Computed values

Calculations on K2Na3Cl5 (I4/mmm) with GGA-PBEsol yield a static dielectric constant of 8.6.
Calculations on CoNiAl2 (P4/mmm, no. 123) (under 16 GPa) with GGA-PBEsol (remark: without LO-TO splitting) yield a highest optical phonon frequency at Γ of 436 1/cm.
Calculations on NaCl-type tin arsenide with GGA-PBEsol yield an average DOS within approximately ±0.2 eV of the Fermi level of 0.335 states/eV per atom and an avg. Fermi velocity vF of 14.29 10⁵ m/s.
Calculations on In3Sn (I4/mmm, no. 139) with r²SCAN yield a lowest q = 0 optical phonon frequency ν_opt (minus sign if imaginary) of 34.54 1/cm.
With PBE+U, we obtain for CaV2As2O10 (Fdd2, no. 43) a formation energy from the elements of -2.29 eV atom⁻¹.
With GGA-PBE, we obtain for CuSe (copper monoselenide) (Fm-3m, no. 225) an average DOS within approximately ±0.2 eV of the Fermi level of 0.500 states/eV per atom and an avg. Fermi velocity vF of 8.487 10⁵ m/s.
Calculations on NaLiFe4O6 (P-3m1, no. 164) with GGA-PBE yield a crystallographic density Dx of 4.763 g/cm3, an average nearest-neighbor distance of 2.110 angstrom, an a of 3.036 angstrom, a lattice constant c of 15.25 angstrom and an average Fe-site bond length (6 nearest neighbors) of 2.114 angstrom.
Calculations on PbPS3 (P21/c, no. 14) with GGA-PBEsol yield a conduction-band effective mass of 0.55 mₑ.
With r²SCAN, we obtain for TiBiFe2O6 (R3, no. 146) (remark: doubtful: it includes the strain energy of another functional's geometry) a formation energy from the elements of -1.97 eV atom⁻¹.
With GGA-PBE, we obtain for VTaC2 (P-6, no. 174) (ε_biax = -1.2% in the (11-20) plane) an E_strain of 2.724 meV per atom and an average in-plane normal stress (+ tensile, − compressive) of -3.113 GPa.
With MACE-MPA-0 (machine-learned potential), we obtain for CuPt-ordered GaAlAs2 (under 1.5 GPa) an atomic volume of 23.1 Å3/atom.
Calculations on AlN (aluminum nitride) (uniaxial strain ∥ [11-20]: -0.8%) with GGA-PBEsol yield a direction-averaged hole mass mh (harmonic mean) of 0.658 mₑ, an E_strain of 0.695 meV per atom and a uniaxial stress (+ tensile, − compressive) of -2.589 GPa.